Task: estimate the DFT (r2SCAN) result for Li2BaPt [Pmmn, no. 59].
Answer: volume per atom 23.3 Å³ per atom

Task: estimate the DFT (r2SCAN) result for Ti2CuN [P63/mmc].
Answer: volume per atom 12.4 Å³ per atom

Task: estimate the DFT (r2SCAN) result for ScNbGe [P4/nmm, no. 129].
Answer: maximum magnetic moment on an individual atom 0.27 Bohr magnetons, magnetisation μ0M 0.13 T, magnitude of the spin polarization at the Fermi level 27 % and lowest energy among non-FM spin configurations, referenced to FM 5 meV per magnetic atom

Task: estimate the DFT-PBEsol result for NaTbTl4Pb2 [I4/mmm, no. 139].
Answer: ΔHf -0.20 eV atom⁻¹

Task: estimate the DFT (r2SCAN) result for Li4Ca3Si2N6 [C2/m, no. 12].
Answer: ΔHf -1.16 eV atom⁻¹

Task: estimate the r2SCAN+rVV10 result for LiCuTe2 [Pmm2].
Answer: solar absorptance of a flat surface 56 %, localised surface plasmon Q factor (−ε1/ε2) for 633 nm light 0.40 and spectral reflectance at 633 nm 42 %

Q: What does hybrid DFT (HSE06) give for K3AuS3 [P4_2/mnm, no. 136]?
A: The calculated Eg is 2.33 eV.

Task: estimate the DFT (r2SCAN) result for La2YbPd2 [Cmmm, no. 65].
Answer: volumetric mass density 7.80 g cm⁻³, energy relative to the most stable decomposition products 37 meV/atom, cohesive energy 4.29 eV atom⁻¹ and N(EF) 0.85 per eV per atom